Simulation summary

According to PBEsol+D3(BJ), CsNa2SbSe4 [I-42m] (uniaxially strained by -0.8% along [100]) has a calculated VBM–CBM gap of 1.70 eV.